UTeO<sub>5</sub> in No. 57 | r2SCAN+rVV10 | effective electron mass in the c direction 11 m₀